Computed values

formula  symmetry  system  theory  remark  electron affinity (EA) [eV]  lab value
indium gallium aluminum arsenide InGaAl3As5  Cm  (0 1 0) surface plane, 6.1 Å thick  r2SCAN  -  4.80  -
MoSTe  -  Sb substituting for Mo (8-fold site) in a sheet, 1 in 12  HSE06  doubtful  4.75  -
monoclinic Lu2O3  C2/m  (100) surface, 11.2 Å film  HSE06  -  1.54  Lu2O3 (Ia-3): electron affinity 2 eV
CaO2 (calcium dioxide)  Pna2_1  (1 0 0) surface plane, 7.0 Å thick  PBEsol  -  1.56  -
SrCuSF  P4/nmm  (100) surface, 17.5 Å film  r2SCAN+D4  -  1.69  -
Mg3SSe2  Immm  (100) surface, 9.5 Å film  HSE06  -  3.51  -
scandium indium aluminum nitride Sc2InAlN4  P4/mmm  (1 1 0) surface plane, 4.4 Å thick  r2SCAN  -  3.15  -
ZrGe2O6  -  (10-11)-oriented film, approximately 12 Å thick, indexed in the ordered unit cell, with Se on the outermost O sites  r2SCAN  -  3.71  -
AlGaNAs  P222_1  (1 1 0) surface plane, 3.6 Å thick  LDA  -  3.40  -
Pt3V2S3Se7  -  two-dimensional crystal  HSE06  doubtful  4.92  -
MgCu2SiS2Se2  Fmm2  (110) surface, 13.8 Å film  N12-SX  -  3.88  -
cadmium zinc sulfide CdZnS2  P-4m2  (1 0 0) surface plane, 5.9 Å thick  HSE06  -  3.54  -
AuBaSbTe3  P2_1/m  (0 1 0) surface plane, 8.9 Å thick  PBEsol  -  3.65  -
Ga3InP2As2  Cm  (0 1 0) surface plane, 8.0 Å thick  BLYP+D3  -  3.51  -
WO2Cl2 (tungsten dioxydichloride)  Cc  two-dimensional crystal, 2 ML  MGGAC  -  6.03  -
AlB2PAs2  Imm2  (100) surface, 8.8 Å film  SCAN  -  4.72  -
Al2In3P3Sb2  R3m  (11-20) surface plane, 4.2 Å thick  HSEsol  -  3.57  -
La5P4As  Immm  (010) surface, 12.0 Å film  r2SCAN  -  3.68  -
TiS3  -  sheet  WC  -  5.12  -
Ga4InN2As3  R3m  (11-20) surface plane, 7.4 Å thick  HSEsol  -  3.69  -
InCdSbS  R3m  (11-20) surface plane, 6.6 Å thick  HSEsol  -  3.82  -
SrAl2Te4  -  (100) film, about 12 Å thick (on the ordered crystal's own axes), with Se for the outermost Te  r2SCAN  -  3.31  -
zirconium titanium oxide Zr2TiO6  P4_2/mnm  (0 0 1) surface plane, 14.1 Å thick  HSE06  -  1.47  -
Hg2SiS4  I-42m  (1 0 0) surface plane, 8.7 Å thick  rMS-RPBEl  -  4.12  -